Computed values

Within MACE-MPA-0 (machine-learned potential), monoclinic BiAlO3 (space group P21/m, no. 11) is found to have a shear modulus (Hill average) of 38.66 GPa, a Young's modulus (Hill average) of 98.73 GPa, a Poisson's ratio (Hill average) of 0.277, a longitudinal speed of sound in a polycrystal of 4.303 km/s, a transverse speed of sound in a polycrystal of 2.389 km/s and an elastic Debye temperature of 329.3 K.
Within CHGNet 0.3.0 (machine-learned potential), tetragonal Ti3WRu3Co (space group P4mm, no. 99) is found to have a shear modulus (Hill average) of 22.48 GPa, a Young's modulus (Hill average) of 65.05 GPa, an elastic constant C11 of 230.5 GPa, an elastic constant C12 of 197.8 GPa, an elastic constant C13 of 185.4 GPa and an elastic constant C33 of 232.0 GPa.
tetragonal AgCu3Au3 (space group I4mm, no. 107) was studied in EAM (force field), where its shear modulus (Hill average) equals 33.59 GPa, its Young's modulus (Hill average) equals 93.08 GPa, its elastic constant C11 equals 175.6 GPa, its elastic constant C12 equals 103.7 GPa, its elastic constant C13 equals 128.1 GPa and its elastic constant C33 equals 147.1 GPa.
tetragonal ordered Mg0.5Hg0.5PbAs2 (space group I-4, no. 82) (constrained to the MgHgSn2As4 lattice) was studied in PBEsol, where its shear modulus (Hill average) equals 15.84 GPa, its Young's modulus (Hill average) equals 43.69 GPa, its elastic constant C11 equals 72.98 GPa, its elastic constant C12 equals 55.01 GPa, its elastic constant C13 equals 53.33 GPa and its elastic constant C33 equals 72.29 GPa.
Within PET-OMat-S (machine-learned potential), CeScNi2Bi2 (space group P-4m2) is found to have a shear modulus (Hill average) of 42.62 GPa, a Young's modulus (Hill average) of 108.6 GPa, an elastic constant C11 of 138.7 GPa, an elastic constant C12 of 62.96 GPa, an elastic constant C13 of 39.02 GPa and an elastic constant C33 of 159.9 GPa.
hexagonal Ti4ZrSiN2 (space group P-6m2, no. 187) was studied in PET-OMat-S (machine-learned potential), where its shear modulus (Hill average) equals 36.98 GPa, its Young's modulus (Hill average) equals 102.2 GPa, its elastic constant C11 equals 196.2 GPa, its elastic constant C12 equals 154.9 GPa, its elastic constant C13 equals 86.97 GPa and its elastic constant C33 equals 252.2 GPa.
Within PET-MAD-S 1.6 (machine-learned potential), tetragonal Sc4Ru3Pd (space group I41/amd, no. 141) is found to have a shear modulus (Hill average) of 62.17 GPa, a Young's modulus (Hill average) of 159.6 GPa, a highest zone-centre vibration of the computed cell of 311.8 cm⁻¹, an energy relative to the P4/mmm order of -5.383 meV/atom, a Poisson's ratio (Hill average) of 0.283 and a longitudinal speed of sound in a polycrystal of 5.279 km/s.
monoclinic Au8Cd3 (space group C2/m, no. 12) was studied in PET-OMat-S (machine-learned potential), where its shear modulus (Hill average) equals 17.37 GPa, its Young's modulus (Hill average) equals 49.52 GPa, its Poisson's ratio (Hill average) equals 0.425, its longitudinal speed of sound in a polycrystal equals 2.935 km/s, its transverse speed of sound in a polycrystal equals 1.059 km/s and its elastic Debye temperature equals 135.1 K.
Within MACE-MPA-0 (machine-learned potential), tetragonal Cd2SeO (space group P-4m2, no. 115) is found to have a shear modulus (Hill average) of 12.08 GPa, a Young's modulus (Hill average) of 33.85 GPa, an elastic constant C11 of 93.04 GPa, an elastic constant C12 of 51.45 GPa, an elastic constant C13 of 55.44 GPa and an elastic constant C33 of 52.22 GPa.
Within PBEsol, monoclinic Li2HgSiSSe3 (space group Cm, no. 8) is found to have a shear modulus (Hill average) of 14.69 GPa, a Young's modulus (Hill average) of 39.14 GPa, a Poisson's ratio (Hill average) of 0.333, a longitudinal speed of sound in a polycrystal of 3.554 km/s and a transverse speed of sound in a polycrystal of 1.779 km/s.
Ti4AuAl3 (space group P4/mmm) was studied in SevenNet-l3i5 (machine-learned potential), where its shear modulus (Hill average) equals 39.16 GPa, its Young's modulus (Hill average) equals 105.2 GPa, its elastic constant C11 equals 146.8 GPa, its elastic constant C12 equals 83.46 GPa, its elastic constant C13 equals 99.35 GPa and its elastic constant C33 equals 156.6 GPa.
Within MACE-MPA-0 (machine-learned potential), orthorhombic ordered Hf0.25Ti1.75N2O (space group Imm2, no. 44) is found to have a shear modulus (Hill average) of 40.44 GPa, a Young's modulus (Hill average) of 111.0 GPa, a Poisson's ratio (Hill average) of 0.372, a longitudinal speed of sound in a polycrystal of 7.183 km/s, a transverse speed of sound in a polycrystal of 3.238 km/s and an elastic Debye temperature of 442.4 K.